When a dilute B solute in TiMoC2 [R-3m] is calculated with r2SCAN, the enthalpy of solution of B substituting for C is -0.24 eV, the enthalpy of solution of B substituting for C at the solubility limit is 0.74 eV and the misfit volume of substitutional boron on the carbon sublattice is 1.8 Å³.

When ScSbTe$_{3}$ [Pnma] is calculated with r²SCAN+rVV10, the magnetic moment is 0.00 μB/atom.

We ran r2SCAN on the hafnium zirconium osmium oxide Hf$_{7}$Zr$_{8}$OsO$_{32}$ [P1] and found that its incompressibility is 196 GPa.

We ran r2SCAN on Hf4TaN4 [I4/m] and found that its cell volume per atom is 12.5 Å³/atom.

We ran r2SCAN on ferrobustamite (Ca$_{5}$FeSi$_{6}$O$_{18}$) and found that its enthalpy of formation is -3.12 eV per atom.

We ran HSE06 on Y3CuSiSe7 [P63] and found that its enthalpy of formation is -1.52 eV per atom.

Experimentally, ZnTe (F-43m) has a formation enthalpy of -28.1 kcal/mol (298 K). When wurtzite ZnTe [P6$_{3}$mc] is calculated with r2SCAN, the enthalpy of formation is -0.56 eV per atom.

When Al$_{4}$GeC$_{4}$ (10-10) [P6$_{3}$mc] is calculated with r²SCAN+rVV10 (remark: a learned potential puts a cut that couldn't be used 0.61 J/m² lower), the electron affinity E$_{ea}$ calculated with a semilocal XC functional is 3.41 eV and the semi-local DFT ionization potential (IP) is 4.54 eV.

When the V-Pt compound V$_{2}$Pt$_{3}$ [Immm] is calculated with r2SCAN, the modulus of elasticity in shear is 118 GPa and the Young's modulus is 302 GPa.

We ran r²SCAN, from the Fermi surface on the Ti-Rh-In compound TiRh$_{4}$In$_{3}$ [Im-3m] and found that its average Drude plasma frequency is 3.82 eV.

When the (0001) surface of cesium zinc phosphide Cs$_{4}$ZnP$_{2}$ [R-3m] is calculated with r2SCAN, the ionization energy is 1.91 eV.

Experimentally, CaCO3 (calcite, R-3c) has a formation enthalpy of -1206.9 kJ/mol. We ran r2SCAN on CaCO$_{3}$ [P-1] and found that its enthalpy of formation is -2.43 eV per atom.

When the indium gallium telluride InGa$_{2}$Te$_{3}$ [C2/m] (gap: HSE06, wavelength: 589, thickness: 500) is calculated with r²SCAN with independent particles and HSE06's gap, where absorption reaches 1 per μm, the photon energy at which the absorption coefficient reaches 1 μm⁻¹ is 1.77 eV.

When the (010) surface of lanthanum nickel antimonide La$_{2}$Ni$_{9}$Sb [Cmmm] is calculated with r2SCAN, the surface energy σ is 1.48 J/m².

When Hf4MoN4 [I4/m] is calculated with r²SCAN+rVV10, the cell volume per atom is 12.2 Å³/atom.

We ran r²SCAN+rVV10 on Cu5S4 [I-42m] and found that its magnetic moment is 0.00 μB/atom.

We ran r²SCAN+rVV10 on the (10-1) surface of Ag2TeSe3 [Cc] and found that its surface energy σ is 0.45 J/m².

When the iron aluminum germanide Fe$_{6}$AlGe [R-3m] (face: (1 1 0)) is calculated with r2SCAN, the minimum surface energy among terminations of the (110) plane is 1.45 J/m² and the (110) work function for the energetically most favorable termination is 4.44 eV.

When ordered Ge$_{0.5}$Si$_{0.5}$O$_{2}$ (100) [I-4] is calculated with the study of adsorption in HSE06+D4 (starting from r²SCAN's structures), the CO adsorption energy (HSE06+D4) is -0.27 eV.

We ran r²SCAN+rVV10 on BaAs$_{2}$P [C2/m] and found that its equilibrium crystal shape (ECS) elongation is 1.1, its degree of flatness of the equilibrium particle shape is 1.181, its percentage area of the main crystallographic form in the equilibrium habit is 27 %, its Wulff-averaged surface energy is 0.61 J/m², its formation energy E$_{f}$ of 5 nm NPs is -0.659 eV per atom and its Wadell sphericity of the Wulff polyhedron is 0.92.

When the zirconium tantalum carbide ZrTa$_{2}$C$_{3}$ [P-3m1] is calculated with r2SCAN, the enthalpy of formation is -0.82 eV per atom.

We ran r2SCAN on Hf$_{6}$CN$_{2}$ [P-31m] and found that its modulus of elasticity in shear is 75 GPa and its Young's modulus is 197 GPa.

When the (100) surface of layered perovskite Sr2RuO4 [I4/mmm] is calculated with r2SCAN, the WF is 3.14 eV.

We ran r2SCAN on ordered CdTe$_{0.2}$Se$_{0.8}$ [I-4m2] and found that its modulus of elasticity in shear is 15 GPa and its Young's modulus is 41 GPa.